DFT results

c-BN, carbon–carbon defect pair ($\mathrm{C_{B}}$–$\mathrm{C_{B}}$), charge -1, spin 1/2, about C1 symmetry, nucleus: B with 4 N at 1.47 to 1.58 Å, 2.86 Å from the atom with the most spin; HSE06 (remark: this charge is never the stable one); boron-11 quadrupole coupling constant (QCC) -0.89 MHz; asymmetry parameter η 0.25; spin-up minus spin-down electron count in the atom's Voronoi cell 0.007 electrons; s-orbital spin population in the atom's PAW sphere -0.002 electrons; integrated p spin density inside the atomic PAW sphere -0.002 electrons
H at the symmetric Σ9 (114)[1-10] tilt GB in W (bcc), interstitial, 4.69 solute atoms per nm²; PBEsol + SOC + Landauer transport (remark: the same calculation in r2SCAN missed its lab check on pure metals' clean boundaries; the functionals differ widely on the added resistance; may not be converged); solute-induced increase in specific grain boundary resistance -0.11 fΩ m²; specific resistance (resistance × area) 1.49 fΩ m²; mean electron reflectance 54.6 %; Landauer conductance divided by cross-sectional area 0.3661 ×10¹⁵ S/m²
VN in P-6m2, No. 187, silver diffusing by the vacancy mechanism, on V's site, paired with a vacancy of V; RPBE on r²SCAN geometries (remark: not checked against measurements; a structure wasn't relaxed in its final electronic state; activation energies built on it missed their lab check); in-plane migration barrier, (001) plane 2.58 eV; upper limit on the migration energy for diffusion in all three dimensions 2.75 eV; highest transition-state energy among the impurity hops, referenced to the ground-state impurity–vacancy complex 1.57 eV
gaseous Cr(CO)5(PF3), name: pentacarbonyl(trifluorophosphine)chromium; r²SCAN-D4//ωB97X-D3(BJ) (remark: not checked against measurements); adiabatic electron affinity 0.92 eV; vertical detachment energy of the anion 3.38 eV
SiH$_2$I$_2$ on the unpassivated (10-10) face of wurtzite ZnO, coverage 0.75 per nm², reacted: split into SiH2I (on O and Zn) and I (on Zn), 1 I-Si bond opened; RPBE-D3//r²SCAN+rVV10 (remark: not checked against measurements; other products may be lower); reactive adsorption energy relative to the gas-phase molecule (negative = exothermic) -2.99 eV
Mo in Im-3m, randomly placed Mn atoms on Mo sites, 3.0 per 100 lattice sites, begun with parallel moments, atoms at rest, averaged over directions; PBEsol + Kubo-Greenwood (remark: functionals differ widely on it); spin-resolved residual resistivity for spin aligned with the starting magnetization 29 uOhm cm; spin-resolved residual resistivity for spin opposite to the starting magnetization 2.7 uOhm cm
Ca-Ta co-doped m-HfO$_2$ (P21/c), 6.25 cat% Ca and 12.5 cat% Ta, stress-free, one quasi-random Hf26Ta4Ca2O64 cell; PBEsol (remark: not checked against measurements); energy relative to the polar orthorhombic Pca2_1 phase -73.3 meV per formula unit
Al(CH$_2$CHCH$_2$)I$_2$* → AlI$_2$* + CH$_2$CHCH$_2$* on Al-terminated Ni$_2$Al$_3$(10-11); harmonic transition-state theory on r²SCAN+rVV10//rev-vdW-DF2 (remark: the same calculation in rev-vdW-DF2 missed its lab check on barriers; the barrier may be too low, as DFT didn't follow the whole path); log10 of the forward rate constant in s⁻¹ at 200 °C 4.6; log10 of the forward rate constant in s⁻¹ at 300 °C 6.0; log10 of the forward rate constant in s⁻¹ at 400 °C 6.9; base-10 logarithm of the per-site reverse rate constant in s⁻¹ at 300 °C and unit coverages 6.1; log10 of the reaction probability per gas-surface collision at 300 °C 0.0
dangling orbital on indium coordinated by two As and one O in the vicinity of the interface that Al$_2$O$_3$ forms with the In-terminated (001) surface of InAs, 0.7 Å into the InAs from interface 2, the lower cation-terminated (001) face of InAs against Al2O3, total charge +1, reaction: In-H → bare In + H in a nearby bond; HSE06 + transition-state theory with a kT/h prefactor (remark: one path at one site in one model; the atom ends bonded to another, not bare; may include a change elsewhere in the stack; not checked against measurements); log10 of the ZPE-corrected reverse rate constant in s⁻¹ at 125 °C -0.7; log10 of the ZPE-corrected reverse rate constant in s⁻¹ at 400 °C 5.1
unfunctionalized NiAl(110), ordered monolayer of the carboxylic acid C19H38O2 (R-COOH → RCOO* + ½ H2, R = octadecyl), 4.33 molecules per nm², 1 per cell; optB88-vdW on rev-vdW-DF2 geometries (remark: not checked against measurements); energy of reaction per attached molecule starting from the unfunctionalised substrate and the gas (negative if downhill) -3.77 eV
amorphous InGaZnO4, O atom (bonded to 2 In, 1 Ga and 1 Zn; 2.61 Å from the defect) at an O vacancy with one H 3.5 Å away (charge -1; as H on metal; the missing O was bonded to 3 In and 1 Ga; the metals nearest to the vacant site are In at 1.6 Å, In at 1.8 Å, In at 2.2 Å, Zn at 3.5 Å and Ga at 3.6 Å); r²SCAN (remark: not checked against measurements; a learned potential made the glass; metals trap two of the electrons, and in HSE06 such forms are almost never as stable as charge +1; without the cell's charged background, about 0.2 eV higher per unit of positive charge; with the core hole its sign may differ); initial-state chemical shift of the O 1s binding energy from its mean in the defect-free film 0.06 eV; change in the atom's initial-state O 1s binding energy on introducing the defect 0.01 eV
CuAu-ordered GaAlAs$_2$, substitutional iron impurity at the aluminum site, an ordered alloy; r²SCAN; QTAIM charge of the Fe atom with the defect in the 0 charge state 0.85 e; QTAIM charge of the Fe atom with the defect in the -1 charge state 0.74 e
PtSSe (S-Pt-Se from the bottom) on HfS$_2$ bilayer sliding from AbC AcB to AbC BaC stacking, sites lettered from the bottom, anions in capitals, strained to a common lattice; LDA (remark: not checked against measurements); τ$_{max}$ for interlayer sliding out of AbC AcB stacking 422 MPa
S substituting for Si at the coincidence interface of tetragonal MoSi2(110) with O-terminated α-quartz SiO2(0001), one solute atom per 1.59 nm², matched at 9:7 surface cells, rotated by 19°, SiO2 strained by 4.4% and 4%; RPBE (remark: the same calculation in r2SCAN missed its lab check; an idealized interface, with no sites tried inside the SiO2; the partner has distorted; the conductor would break within itself first; the fracture surfaces are metastable; the bare oxygen-rich face may have a lower form); Rice-Wang change in work of separation per solute atom, solute on the MoSi$_2$ fracture surface (negative if embrittling) -1.33 eV
amorphous-phase Zr$_2$Al$_2$O$_7$, reaction Zr-O + NH3 → Zr-NH2 + H-O of one molecule with one Zr-O bond, at one 2.03 Å bond picked for a low transition state and for a low product, with the attacked Zr bonded to 7 O, and the leaving O to 1 Al and 2 Zr at angles of 104° and 129° to the bond; r²SCAN+rVV10 (remark: this method missed its lab check on reaction energies; a learned potential made the glass; other bonds change too; the search is unsure in glasses with a metal; the attacked bond doesn't fully break); Gibbs energy of reaction Δ$_r$G (25 °C, all partial pressures 1 bar) 1.18 eV; Gibbs energy of reaction Δ$_r$G (400 °C, all partial pressures 1 bar) 1.85 eV; Gibbs energy of reaction Δ$_r$G (900 °C, all partial pressures 1 bar) 2.72 eV
amorphous-phase As$_2$Se$_3$, one H2 molecule, at one cell's bottleneck, centred 1.52 Å from the nearest atom of the undisturbed glass, closest contact H to Se 2.63 Å; PBE0-D3(BJ) on r²SCAN+rVV10 geometries (remark: not checked against measurements; a learned potential made the glass); E$_{TS}$ − E$_{gas}$ for permeation (TS: highest point of the easiest path through the glass, gas: free-gas reference state) 0.18 eV; diffusion barrier (highest point on the lowest-barrier path through the glass, relative to the lowest-energy site) 0.32 eV
m-HfO$_2$, strontium–vacancy defect pair ($\mathrm{Sr_{Hf}}$–$\mathrm{V_{O}}$), charge +1, spin 1/2, on the O site with 3 Hf at a mean 2.08 Å, about C1 symmetry, nucleus: O with 3 Hf at 2.05 to 2.19 Å, 2.38 Å from the atom with the most spin; DD-PBE0 on HSE06 geometries (remark: this charge is never the stable one); isotropic hyperfine interaction with the oxygen-17 nucleus -35.7 MHz; ¹⁷O dipolar hyperfine coupling T (A∥ = a$_{iso}$ + 2T) -39.4 MHz; ¹⁷O C$_Q$ -3.77 MHz; spin-up minus spin-down electron count in the atom's Voronoi cell 0.239 electrons
a-InGaZnO (In:Ga:Zn = 2:1:3), O atom (bonded to 3 In and 1 Zn; 3.00 Å from the defect) at an O vacancy with one H 2.6 Å away (charge -1; as H on metal; the missing O was bonded to 3 In and 1 Zn; the metals nearest to the vacant site are In at 1.8 Å, Zn at 2.3 Å, In at 2.3 Å, In at 2.6 Å and Zn at 2.8 Å); HSE06 on r²SCAN geometries (remark: such values missed their lab check; a learned potential made the glass; it may ionize in a larger cell; metals trap two of the electrons, and in HSE06 such forms are almost never as stable as charge +1); oxygen-17 quadrupolar coupling C_Q -3.09 MHz
wurtzite AlN in P63mc, Os on Al's site, charge -2, spin 3/2, about C3v symmetry; r²SCAN on HSE06 geometries; N↑ − N↓ summed over all Al atoms 0.36 electrons; N↑ − N↓ summed over all N atoms 0.71 electrons; N↑ − N↓ summed over all Os atoms 1.92 electrons
HBr on H-covered GaN(0001) where H occupies 3/4 of the top-layer Ga atoms, coverage 0.95 per nm², intact; RPBE-D3//r²SCAN+rVV10 (remark: not checked against measurements; the slab has an unscreened polarization field; at best metastable, as a reacted form is lower in r2SCAN+rVV10); E$_{ads}$ (negative for stable adsorption) -0.17 eV
a-InGaZnO (In:Ga:Zn = 4:1:1), random O atom, defect-free; r²SCAN with a full core hole (remark: such values missed their lab check; a learned potential made the glass); mean O K-edge absorption onset over 56 sites (cross-section threshold 0.25 Mb, 1 eV broadening, calibrated to the measured ZnO peak) 531.82 eV; 56-site minimum of the O K-shell photoabsorption threshold E$_{th}$ (0.25 Mb crossing, 1 eV smearing, calibrated to the experimental ZnO peak position) 530.90 eV; highest site-resolved O K-edge NEXAFS onset (56 sites, threshold of 0.25 Mb, spectra broadened by 1 eV and calibrated to the experimental peak of ZnO) 532.75 eV; standard deviation (1σ) of the O K-edge absorption onset over 56 sites 0.43 eV; mean O K-edge onset energy of the 9 sites coordinated by 2 In and 1 Ga (at a cross section of 0.25 Mb, 1 eV broadening, aligned to the experimental ZnO peak) 531.90 eV
ligand-dissociation step Al(acac)(CH$_3$)* → Al(acac)* + CH$_3$* over Pt(111), acac: acetylacetonate; r²SCAN+rVV10//rev-vdW-DF2 (remark: the same calculation in rev-vdW-DF2 missed its lab check); activation barrier relative to the adsorbed reactant 0.16 eV
splitting of surface-bound NH$_3$ into surface-bound NH$_2$ and H on the iridium (211) surface already carrying 1.6 cyclopentadienyl ligands per square nanometer, 1.82 nm² cell; harmonic transition-state theory on optB88-vdW//rev-vdW-DF2 (remark: the same calculation in rev-vdW-DF2 missed its lab check on clean surfaces' barriers; any barrier to entering the layer is left out); log10 of the probability of reaction per impinging gas molecule at 300 °C, provided the layer does not block it -0.3
gallium zinc oxide (amorphous, 5 Ga per 1 Zn), O atom (bonded to 2 Ga and 1 Zn; 3.05 Å from the defect) at an O vacancy holding two H (charge +2; as one H on metal and a hydroxyl; the missing O was bonded to 3 Ga; nearest metals Ga at 1.8 Å, Ga at 1.8 Å, Ga at 2.5 Å, Ga at 3.3 Å and Ga at 3.4 Å); r²SCAN (remark: not checked against measurements; a learned potential made the glass; without the cell's charged background, about 0.2 eV higher per unit of positive charge; with the core hole its sign may differ); initial-state chemical shift of the O 1s binding energy from its mean in the defect-free film 0.70 eV; change in the atom's initial-state O 1s binding energy on introducing the defect 0.12 eV
the aqueous cleavage of the Ge-F bond of Ge(OH)3-F by F⁻, 3 further explicit waters, etchant at 1 mol/L, associative path; ωB97M-V/SMD//B3LYP-D4 (remark: this method missed its lab check); reactant complex (RC) electronic energy relative to infinitely separated reactants -65.6 kJ mol⁻¹; TS1 electronic energy relative to the free reactants (Ge-F bond forms) -57.5 kJ mol⁻¹; electronic energy of the intermediate adduct with respect to the isolated reactants -101.3 kJ mol⁻¹; electronic energy change from the isolated reactants to transition state 2 (Ge-F bond dissociation) -59.4 kJ mol⁻¹; electronic energy of the product complex relative to the isolated reactants -65.3 kJ mol⁻¹
gallium zinc oxide (amorphous, 2 Ga per 1 Zn), Zn atom (neighbours O at 1.89, 1.98, 2.01 and 2.18 Å; nearest metal Zn at 2.92 Å; 4.2 Å from the defect) at an O vacancy holding one H (charge 0; as H on metal; the missing O was bonded to 2 Ga and 1 Zn; nearest metals Ga at 1.8 Å, Ga at 1.8 Å, Zn at 2.2 Å, Ga at 3.0 Å and Zn at 3.1 Å); LAK on r²SCAN geometries (remark: not checked against measurements; a learned potential made the glass; the isotropic part lacks core polarization; this form is never the stable one in HSE06); isotropic part of the ⁶⁷Zn hyperfine interaction 15.3 MHz; principal value of A(⁶⁷Zn) with the smallest magnitude 14.3 MHz; zinc-67 principal hyperfine parameter A of intermediate magnitude 15.6 MHz; largest-magnitude principal value of the ⁶⁷Zn hyperfine tensor 16.0 MHz
ZrSi2 in Cmcm, C49 structure, axes c < a < b, in tension along [100], other stresses relaxed; r²SCAN; lowest phonon frequency at 7.5% tensile strain (small-supercell wavevectors, translational modes excluded, negative if imaginary) 2.80 THz
gallium zinc oxide (amorphous, 1 Ga per 2 Zn), Zn atom (bonded to 3 O; to 4 O without the defect; 2.28 Å from the defect) at an O vacancy holding two H (charge 0; as two H on metals; the missing O was bonded to 4 Zn; nearest metals Zn at 1.6 Å, Zn at 1.8 Å, Zn at 2.3 Å, Zn at 2.6 Å and Zn at 3.4 Å); r²SCAN (remark: not checked against measurements; a learned potential made the glass; with the core hole its sign may differ); initial-state chemical shift of the Zn 1s binding energy from its mean in the defect-free film 1.20 eV; change in the atom's initial-state Zn 1s binding energy on introducing the defect 0.65 eV
rutile SnO$_2$, substitutional mercury impurity at the tin site, net spin 1 μB at charge -1 and 0 μB at charge -2; HSE06; (−/2−) charge transition level above the VBM 2.16 eV; (−/2−) charge transition level below the CBM 0.70 eV
a-InGaZnO (In:Ga:Zn = 3:1:1), O atom (bonded to 2 In and 1 Ga; 2.99 Å from the defect) at an O vacancy holding one H (charge +1; as H on metal; the missing O was bonded to 3 In; nearest metals In at 2.0 Å, In at 2.1 Å, In at 2.3 Å, Zn at 2.8 Å and Ga at 3.3 Å); HSE06 on r²SCAN geometries (remark: such values missed their lab check; a learned potential made the glass; includes a lasting rearrangement of the glass); oxygen-17 quadrupolar coupling C_Q 4.91 MHz
HfZrO4 in Pc, Si on Hf's site next to interstitial O, polar orthorhombic phase, Hf and Zr in alternate (001) planes, charge -1, spin 1/2, about C1 symmetry, nucleus: O with 1 O at 1.98 Å, 1 Hf at 2.04 Å and 2 Zr at 2.16 to 2.20 Å, 1.98 Å from the atom with the most spin; r²SCAN on HSE06 geometries (remark: this charge is never the stable one); ¹⁷O C$_Q$ -6.15 MHz; spin-up minus spin-down electron count in the atom's Voronoi cell 0.449 electrons
dangling orbital on indium coordinated by two As and one O in the vicinity of the interface that HfO$_2$ forms with the In-terminated (001) surface of InAs, 0.3 Å into the InAs from interface 1, the upper cation-terminated (001) face of InAs against HfO2, total charge 0, reaction: In• + NH3 → In-NH2 + H; r²SCAN + harmonic transition-state theory (remark: one path at one site in one model; the released atom ends up bonded, not free; only H's modes are counted, with one too many at the saddle; no tunnelling; not checked against measurements); reverse-rate isotope ratio, H over D, at T = 125 °C 1.3; reverse-rate isotope ratio, H over D, at T = 400 °C 1.1